First-principles data

r2SCAN+rVV10 gives scandium indium telluride (ScInTe$_{3}$) (R3m) (temperature: 300, grain: 20) a κ$_{ph}$ ∥ c (300 K, BTE, r2SCAN) of 1.46 W/(m K).

r2SCAN predicts that the (10-11) surface of In2(CN2)3 (R-3c) has a surface formation energy of 0.7 J/m^2.

r2SCAN predicts that Th2Sb3Se (P4mm) has a root mean square Fermi velocity of 10.18 10⁵ m/s, a plasma energy along the a direction of 5.58 eV, a plasma frequency along the b axis of 5.58 eV and an ω$_{p}$ (E ∥ c) of 0.88 eV.

Boltzmann equation in r2SCAN gives Mg$_{7}$SiN$_{6}$ (Ibam) a coherence fraction κ$_{C}$/(κ$_{P}$ + κ$_{C}$) at room temperature from r2SCAN BTE calculations of 10.67 %, a κ$_{L}$,max/κ$_{L}$,min (r2SCAN, 300 K) of 1.22, a κ$_{lat}$ along the lowest-conductivity axis (T = 300 K, r²SCAN) of 7.33 W/(m K), a mode-averaged phonon linewidth normalized by frequency at room temperature with the r2SCAN meta-GGA of 1.9 % and a κ$_{l}$,avg (300 K, phonon BTE, r2SCAN) of 8.35 W/(m K).

r2SCAN+rVV10 predicts that RbH$_{3}$P$_{2}$O$_{6}$ (P$\bar{1}$) has a density of 2.67 g/cc, an E$_{compound}$ − E$_{competing}$ phases of 45 meV atom⁻¹ and a cohesive energy of 4.50 eV/atom.

r2SCAN+rVV10 gives a (01$\bar{1}$1) slab of lead selenide (Pb$_{2}$Se$_{3}$) (P$\bar{3}$m1) a surface formation energy of 0.2 J/m^2.

r2SCAN predicts that Ga$_{4}$SnSb$_{2}$Te (I$\bar{4}$2m) has a lattice thermal conductivity along the a axis at room temperature from the Boltzmann transport equation with r2SCAN of 14.06 W/(m K), a component of the lattice thermal conductivity tensor along b at room temperature (DFT-r2SCAN, BTE) of 14.06 W/(m K), a κ$_{ph}$ ∥ c (300 K, BTE, r2SCAN) of 12.49 W/(m K), a phonon mean free path at 50% cumulative lattice thermal conductivity at room temperature (BTE, r2SCAN) of 153.0 nm, an average LTC at room temperature excluding isotope scattering, from r2SCAN Boltzmann transport calculations of 13.80 W/(m K) and a four-phonon scattering fraction for heat-carrying modes at room temperature from the Boltzmann transport equation with r2SCAN of 12.0 %.

r2SCAN predicts that the Mn-Rh compound Mn$_{8}$Rh (I4/mmm) has a total magnetic moment per atom of 0.0 Bohr magnetons per atom.